Relaxed structures from a DFT study of Nb on Si's site at the Si core of the 30° Shockley partial in SiC (F-43m)

They can include metastable forms and reference structures, such as a clean host or a free molecule. Learned potentials proposed many of the starting structures, and made any amorphous part.

The defect in the dipole's cell (C288NbSi287, net moment 1 μB), relaxed in r2SCAN:
576
Lattice="16.4965 -15.1155 0.7512 15.6266 15.1155 -0.6638 0 0 12.3218" pbc="T T T"
C 9.609 7.227 -0.268
Si 20.339 5.351 -0.164
C 20.32 7.229 -0.173
Si 11.406 7.85 -0.187
Si 22.091 7.864 -0.229
C 11.424 9.744 -0.167
Si 13.272 2.825 -0.087
Si 18.615 2.832 -0.071
C 13.223 4.71 -0.138
C 18.571 4.715 -0.12
Si 15.004 5.337 -0.118
C 14.987 7.224 -0.131
Si 16.767 7.851 -0.128
C 16.772 9.737 -0.106
Si 13.22 10.37 -0.109
Si 18.549 10.363 -0.125
C 18.571 12.248 -0.074
Si 11.667 0.3 0.044
Si 16.932 0.312 0.04
C 16.852 2.197 -0.048
C 13.271 12.262 -0.042
Si 15.072 12.898 -0.023
C 9.975 -0.362 0.116
C 15.172 -0.319 0.056
Si 9.988 -2.251 0.229
Si 20.63 -2.202 0.199
C 22.521 -5.337 0.327
Si 8.252 -4.813 0.364
Si 24.319 -4.686 0.399
C 8.273 -2.993 0.359
C 24.328 -2.746 0.355
C 6.462 -5.388 0.451
Si 4.707 -2.233 0.545
Si 26.206 -2.203 0.637
C 4.739 -0.337 0.656
Si 3.052 0.319 0.741
C 31.698 -0.322 0.838
C 26.511 -0.367 0.875
Si 29.947 0.317 0.883
C 3.24 2.21 0.911
Si 5.06 2.819 0.974
Si 26.554 2.924 1.129
C 5.099 4.712 1.059
Nb 24.637 0.448 1.194
C 26.563 4.791 1.16
Si 6.905 5.316 1.193
Si 8.708 7.867 1.246
C 7.37 -0.502 1.258
C 8.786 2.145 1.319
C 24.778 2.487 1.271
C 10.526 4.7 1.332
Si 22.993 5.396 1.291
C 22.981 7.262 1.295
Si 10.566 2.809 1.388
Si 21.263 2.856 1.415
C 15.903 4.711 1.431
C 21.233 4.735 1.368
Si 12.314 5.333 1.385
Si 17.677 5.34 1.42
C 12.305 7.223 1.368
C 17.657 7.224 1.408
Si 14.093 7.851 1.406
Si 19.432 7.852 1.379
C 14.106 9.741 1.43
C 19.43 9.732 1.397
Si 15.893 10.369 1.445
C 14.18 2.195 1.478
C 19.511 2.205 1.475
Si 15.95 2.825 1.48
C 15.936 12.259 1.505
Si 17.723 12.895 1.494
C 22.908 -0.426 1.588
C 12.523 -0.325 1.623
C 17.837 -0.319 1.593
Si 9.002 0.269 1.572
Si 14.277 0.31 1.588
Si 19.588 0.32 1.576
C 14.412 -12.902 1.683
Si 16.192 -12.272 1.666
C 16.234 -10.383 1.727
Si 18.019 -9.758 1.741
Si 16.218 -4.719 1.742
C 16.169 -2.834 1.693
Si 12.608 -2.209 1.708
Si 17.937 -2.205 1.693
Si 12.702 -9.723 1.773
C 18.028 -7.87 1.766
C 12.696 -7.846 1.794
Si 14.468 -7.227 1.764
Si 19.814 -7.249 1.804
C 19.798 -5.364 1.787
C 14.446 -5.344 1.753
Si 10.887 -4.733 1.815
Si 21.582 -4.741 1.841
C 10.854 -2.851 1.781
C 21.529 -2.871 1.784
Si 7.359 -2.303 1.84
Si 23.306 -2.222 1.83
C 23.415 -7.89 1.924
Si 9.134 -7.244 1.895
C 9.124 -5.376 1.907
C 25.219 -5.338 1.974
Si 5.576 -4.762 2.007
C 5.59 -2.891 2.035
Si 27.027 -4.738 2.117
Si 5.8 0.274 2.113
C 27.069 -2.851 2.194
Si 28.886 -2.215 2.258
C 2.196 -0.326 2.274
Si 0.45 0.315 2.322
C 29.047 -0.32 2.408
Si 27.309 0.327 2.478
C 5.991 2.153 2.504
C 27.392 2.23 2.634
Si 25.658 5.388 2.727
Si 7.818 2.743 2.782
Si 23.892 2.947 2.834
C 7.814 4.662 2.77
C 23.868 4.809 2.823
Si 9.607 5.318 2.845
C 9.609 7.225 2.813
C 22.153 2.228 2.948
C 13.22 4.706 2.943
Si 20.341 5.353 2.917
C 14.988 7.223 2.949
C 20.322 7.233 2.909
Si 11.405 7.851 2.895
Si 22.093 7.871 2.852
C 11.422 9.745 2.916
C 11.483 2.183 2.971
C 16.853 2.197 3.032
Si 13.266 2.818 2.996
Si 18.615 2.832 3.01
C 18.573 4.716 2.96
Si 15.002 5.335 2.963
Si 16.769 7.852 2.953
C 16.778 9.74 2.974
Si 13.218 10.37 2.973
Si 18.559 10.367 2.955
C 13.262 12.262 3.041
C 18.603 12.259 3.004
C 15.187 -0.321 3.134
Si 11.584 0.302 3.137
Si 16.939 0.311 3.121
Si 22.183 0.332 3.091
Si 15.06 12.897 3.06
C 17.064 -12.904 3.196
Si 13.539 -12.263 3.244
Si 18.859 -12.276 3.21
C 13.509 -2.84 3.248
Si 15.268 -2.206 3.221
C 9.791 -0.343 3.217
C 20.448 -0.313 3.154
C 13.572 -10.373 3.298
C 18.906 -10.386 3.283
Si 20.702 -9.767 3.34
Si 15.35 -9.749 3.278
C 15.354 -7.861 3.301
Si 11.802 -7.233 3.347
Si 17.134 -7.237 3.303
C 11.784 -5.356 3.341
C 17.116 -5.35 3.291
Si 13.55 -4.723 3.295
Si 18.895 -4.726 3.31
C 18.843 -2.838 3.259
Si 9.944 -2.219 3.314
Si 20.614 -2.203 3.28
C 10.031 -7.863 3.407
C 20.719 -7.871 3.359
Si 22.515 -7.248 3.438
C 22.516 -5.344 3.408
C 24.316 -2.777 3.43
C 6.454 -5.371 3.533
Si 8.217 -4.734 3.451
Si 24.313 -4.695 3.481
C 8.179 -2.817 3.451
Si 4.769 -2.242 3.621
Si 26.164 -2.185 3.717
C 4.951 -0.349 3.712
Si 3.152 0.303 3.803
C 31.661 -0.323 3.925
Si 24.718 0.53 3.861
C 26.383 -0.305 3.998
Si 29.913 0.319 3.977
C 3.264 2.198 3.985
Si 5.076 2.809 4.047
C 5.106 4.707 4.133
Si 26.532 2.897 4.21
C 26.549 4.768 4.243
C 24.777 2.331 4.342
Si 6.907 5.315 4.27
Si 8.709 7.868 4.327
C 8.752 2.126 4.419
C 10.518 4.691 4.415
Si 22.989 5.396 4.376
C 12.304 7.22 4.447
C 22.979 7.262 4.377
Si 10.553 2.795 4.475
Si 21.261 2.851 4.492
C 15.903 4.71 4.511
C 21.23 4.733 4.451
Si 12.311 5.328 4.466
Si 17.677 5.34 4.5
C 17.657 7.223 4.489
Si 14.093 7.849 4.486
Si 19.431 7.85 4.46
C 14.108 9.739 4.508
C 19.428 9.729 4.481
Si 15.894 10.368 4.523
C 23.181 -0.278 4.616
C 14.182 2.194 4.556
C 19.505 2.206 4.558
Si 15.951 2.825 4.559
C 15.939 12.258 4.578
Si 17.726 12.896 4.564
Si 16.184 -12.27 4.748
C 12.531 -0.328 4.671
C 17.821 -0.32 4.685
Si 14.281 0.308 4.651
Si 19.568 0.319 4.665
C 14.4 -12.901 4.767
C 16.231 -10.38 4.809
Si 18.017 -9.752 4.822
C 18.031 -7.862 4.847
Si 14.464 -7.231 4.846
C 14.443 -5.348 4.837
Si 16.216 -4.721 4.824
C 10.855 -2.857 4.836
C 16.165 -2.836 4.777
Si 12.608 -2.213 4.776
Si 17.932 -2.205 4.777
Si 8.93 0.261 4.824
Si 12.692 -9.735 4.855
C 12.69 -7.855 4.877
Si 19.819 -7.238 4.885
C 19.811 -5.345 4.867
Si 10.887 -4.737 4.883
Si 21.6 -4.71 4.918
C 21.566 -2.815 4.857
Si 23.354 -2.144 4.887
C 23.417 -7.891 5.004
Si 9.134 -7.248 4.956
C 9.124 -5.382 4.953
C 25.219 -5.337 5.054
Si 5.573 -4.767 5.099
C 5.578 -2.9 5.148
Si 7.337 -2.296 5.101
Si 27.022 -4.726 5.195
C 27.055 -2.828 5.271
Si 28.874 -2.208 5.34
C 2.207 -0.323 5.317
Si 0.456 0.316 5.375
Si 5.724 0.291 5.365
C 28.993 -0.313 5.499
Si 27.229 0.341 5.576
C 5.96 2.178 5.603
C 7.343 -0.49 5.681
C 27.375 2.231 5.721
Si 25.655 5.386 5.806
Si 7.799 2.759 5.873
Si 23.895 2.9 5.893
C 7.809 4.671 5.852
C 23.879 4.775 5.889
Si 9.606 5.32 5.927
C 9.609 7.227 5.893
Si 22.09 7.863 5.933
C 11.5 2.185 6.049
C 22.157 2.226 6.024
C 13.223 4.709 6.022
C 18.57 4.716 6.042
Si 15.003 5.337 6.042
Si 20.338 5.349 5.997
C 14.987 7.223 6.029
C 20.32 7.228 5.99
Si 11.405 7.853 5.973
Si 16.767 7.85 6.033
C 11.424 9.749 5.99
Si 13.221 10.371 6.049
Si 18.549 10.363 6.035
Si 22.252 0.343 6.12
C 16.85 2.197 6.115
Si 13.272 2.824 6.074
Si 18.614 2.832 6.091
C 16.773 9.736 6.054
C 18.572 12.247 6.085
C 13.269 12.263 6.113
Si 15.07 12.898 6.135
C 15.169 -0.32 6.22
C 20.497 -0.305 6.201
Si 11.667 0.3 6.205
Si 16.928 0.311 6.205
C 17.068 -12.904 6.269
Si 13.527 -12.266 6.327
Si 18.864 -12.276 6.284
C 13.498 -2.837 6.33
C 18.853 -2.832 6.337
Si 15.261 -2.205 6.303
C 9.975 -0.363 6.278
C 13.567 -10.376 6.379
C 18.909 -10.384 6.357
Si 20.705 -9.768 6.416
Si 15.346 -9.749 6.359
C 15.355 -7.861 6.382
C 20.722 -7.87 6.437
Si 11.796 -7.232 6.428
Si 17.135 -7.235 6.384
C 11.775 -5.351 6.422
C 17.12 -5.347 6.372
Si 13.545 -4.721 6.376
Si 18.901 -4.719 6.39
Si 9.988 -2.252 6.391
Si 20.628 -2.189 6.352
C 10.022 -7.854 6.487
Si 22.516 -7.244 6.516
C 22.519 -5.335 6.486
Si 8.252 -4.815 6.526
C 8.273 -2.994 6.521
C 24.319 -2.762 6.505
C 6.461 -5.389 6.613
Si 24.314 -4.684 6.556
Si 4.708 -2.233 6.705
Si 26.148 -2.173 6.808
C 4.74 -0.337 6.815
Si 3.055 0.32 6.899
C 31.685 -0.32 6.992
Si 29.928 0.319 7.038
C 26.3 -0.284 7.1
C 3.242 2.211 7.071
Si 5.062 2.821 7.134
C 5.101 4.714 7.22
Si 26.524 2.895 7.29
C 26.545 4.766 7.325
C 7.37 -0.501 7.419
C 24.752 2.347 7.422
Si 6.906 5.318 7.353
Si 22.994 5.388 7.446
Si 8.71 7.872 7.407
C 8.787 2.145 7.48
Si 10.566 2.809 7.549
C 10.526 4.701 7.493
C 21.234 4.731 7.528
Si 12.315 5.333 7.545
C 12.306 7.223 7.526
C 22.982 7.257 7.454
Si 19.431 7.853 7.539
C 14.179 2.195 7.639
C 19.515 2.206 7.636
Si 15.949 2.826 7.641
Si 21.27 2.849 7.568
C 15.902 4.711 7.592
Si 17.675 5.341 7.581
C 17.656 7.225 7.569
Si 14.094 7.851 7.565
C 14.108 9.741 7.588
C 19.43 9.733 7.558
Si 15.894 10.369 7.604
C 23.088 -0.308 7.67
Si 9.002 0.269 7.733
Si 19.599 0.321 7.726
C 15.938 12.259 7.661
Si 17.724 12.895 7.651
C 14.404 -12.901 7.842
Si 16.188 -12.271 7.825
C 12.523 -0.325 7.785
C 17.843 -0.318 7.757
Si 14.276 0.31 7.751
Si 24.73 0.528 7.751
C 16.232 -10.381 7.888
Si 18.019 -9.754 7.902
Si 12.69 -9.736 7.935
C 18.032 -7.864 7.927
Si 14.464 -7.231 7.925
C 14.445 -5.347 7.915
C 19.811 -5.347 7.947
Si 16.218 -4.719 7.903
C 10.854 -2.853 7.942
C 16.171 -2.834 7.855
C 21.557 -2.823 7.937
Si 12.607 -2.21 7.87
Si 17.94 -2.203 7.854
C 12.69 -7.856 7.955
Si 19.82 -7.239 7.964
Si 10.886 -4.735 7.976
Si 21.598 -4.713 7.998
Si 7.359 -2.302 8
Si 23.335 -2.159 7.958
C 23.417 -7.886 8.085
Si 9.134 -7.247 8.054
C 9.123 -5.379 8.068
C 25.221 -5.331 8.131
Si 5.575 -4.76 8.167
C 5.59 -2.89 8.195
Si 27.029 -4.728 8.27
C 27.07 -2.834 8.34
Si 5.801 0.274 8.273
Si 28.89 -2.216 8.413
C 2.199 -0.326 8.429
Si 0.455 0.316 8.473
C 29.041 -0.321 8.559
Si 27.309 0.325 8.642
C 5.992 2.154 8.665
C 27.384 2.226 8.797
Si 7.818 2.744 8.943
C 7.815 4.663 8.93
Si 25.662 5.388 8.889
Si 23.892 2.952 8.99
C 23.876 4.804 8.976
Si 9.608 5.319 9.006
C 9.609 7.227 8.973
Si 22.092 7.873 9.009
C 11.483 2.183 9.132
C 22.165 2.23 9.112
C 13.219 4.707 9.103
C 18.572 4.717 9.12
Si 15.002 5.336 9.124
Si 20.34 5.354 9.074
C 14.987 7.224 9.11
C 20.322 7.234 9.067
Si 11.406 7.85 9.052
Si 16.768 7.853 9.114
C 11.425 9.744 9.068
C 16.778 9.741 9.135
Si 13.22 10.369 9.13
Si 18.558 10.369 9.116
Si 22.227 0.34 9.215
C 16.855 2.198 9.193
Si 13.265 2.819 9.157
Si 18.617 2.834 9.168
C 13.27 12.26 9.194
C 18.602 12.26 9.164
Si 15.067 12.897 9.215
C 15.19 -0.32 9.295
C 20.491 -0.308 9.298
Si 11.583 0.302 9.298
Si 16.942 0.313 9.279
C 17.067 -12.903 9.353
Si 13.535 -12.263 9.403
Si 18.861 -12.274 9.369
C 18.908 -10.383 9.442
Si 15.349 -9.748 9.438
C 13.51 -2.84 9.409
C 18.855 -2.831 9.419
Si 15.27 -2.206 9.382
Si 20.631 -2.195 9.438
C 9.79 -0.343 9.378
C 13.569 -10.373 9.459
Si 20.704 -9.763 9.5
C 15.355 -7.86 9.462
C 20.723 -7.865 9.519
Si 11.802 -7.234 9.508
Si 17.136 -7.234 9.464
C 11.785 -5.356 9.501
C 17.12 -5.346 9.452
Si 13.551 -4.722 9.456
Si 18.902 -4.719 9.471
Si 9.943 -2.219 9.475
C 10.031 -7.864 9.568
Si 22.518 -7.24 9.597
C 22.523 -5.329 9.566
Si 8.217 -4.733 9.611
Si 24.32 -4.678 9.635
C 8.179 -2.816 9.612
C 24.335 -2.748 9.583
C 6.454 -5.369 9.692
Si 4.769 -2.241 9.782
Si 26.19 -2.19 9.884
C 4.951 -0.348 9.872
Si 3.152 0.304 9.962
C 31.68 -0.323 10.072
Si 29.942 0.321 10.119
Si 24.794 0.529 10.121
C 3.264 2.199 10.144
C 26.445 -0.32 10.187
Si 5.076 2.809 10.207
C 5.106 4.708 10.292
Si 26.549 2.906 10.377
C 26.553 4.774 10.407
Si 6.908 5.316 10.43
C 24.788 2.348 10.51
Si 22.988 5.407 10.527
C 22.979 7.269 10.531
Si 8.709 7.871 10.487
C 8.752 2.126 10.579
Si 10.552 2.795 10.636
Si 21.262 2.86 10.648
C 10.518 4.692 10.576
C 21.231 4.739 10.606
Si 12.311 5.328 10.626
C 12.303 7.22 10.607
C 17.657 7.224 10.649
Si 14.092 7.85 10.647
Si 19.431 7.851 10.62
C 19.428 9.73 10.642
C 14.182 2.195 10.716
C 19.511 2.207 10.715
Si 15.951 2.826 10.719
C 15.903 4.711 10.671
Si 17.677 5.34 10.661
C 14.107 9.74 10.669
Si 15.894 10.369 10.684
C 15.938 12.26 10.739
Si 17.726 12.896 10.725
C 12.531 -0.327 10.831
C 17.834 -0.318 10.839
C 23.209 -0.274 10.786
Si 14.282 0.309 10.811
Si 19.581 0.322 10.811
C 14.408 -12.898 10.92
Si 16.19 -12.267 10.905
C 16.17 -2.834 10.937
Si 12.608 -2.212 10.936
Si 17.938 -2.204 10.936
C 16.234 -10.378 10.968
Si 18.019 -9.75 10.982
Si 12.697 -9.731 11.018
C 12.693 -7.852 11.038
C 18.033 -7.86 11.007
Si 14.466 -7.229 11.007
Si 19.822 -7.236 11.045
C 14.445 -5.345 10.997
C 19.815 -5.342 11.029
Si 10.888 -4.735 11.043
Si 16.218 -4.719 10.984
C 10.855 -2.856 10.997
C 21.576 -2.81 11.02
Si 8.929 0.262 10.985
Si 9.135 -7.244 11.115
C 9.125 -5.379 11.113
Si 21.605 -4.707 11.08
Si 23.368 -2.148 11.05
C 23.418 -7.888 11.162
C 25.22 -5.331 11.213
Si 5.572 -4.766 11.26
C 5.577 -2.899 11.309
Si 7.337 -2.295 11.262
Si 27.032 -4.739 11.351
C 27.079 -2.856 11.421
Si 28.896 -2.212 11.497
C 2.21 -0.323 11.477
Si 0.46 0.316 11.535
Si 5.723 0.291 11.527
C 29.073 -0.318 11.638
Si 27.338 0.327 11.713
C 7.342 -0.489 11.843
C 5.958 2.178 11.764
C 27.4 2.232 11.879
Si 7.798 2.758 12.034
C 7.809 4.671 12.012
C 23.874 4.809 12.041
Si 25.66 5.399 11.968
Si 23.9 2.945 12.056
Si 9.605 5.32 12.087
C 11.5 2.185 12.21
C 22.156 2.249 12.188
Si 22.214 0.366 12.262
C 17.069 -12.904 12.429
Si 18.865 -12.276 12.444
C 20.487 -0.31 12.362
Si 13.544 -12.261 12.486
C 13.576 -10.371 12.54
C 18.909 -10.385 12.518
Si 15.352 -9.747 12.519
C 15.357 -7.859 12.542
Si 17.137 -7.235 12.544
C 17.12 -5.347 12.532
Si 13.546 -4.718 12.536
C 13.499 -2.834 12.49
C 18.854 -2.834 12.497
Si 15.263 -2.204 12.463
Si 20.706 -9.769 12.577
C 20.723 -7.871 12.598
C 10.024 -7.844 12.648
Si 11.799 -7.226 12.589
C 11.776 -5.347 12.582
Si 18.9 -4.723 12.551
Si 22.518 -7.246 12.676
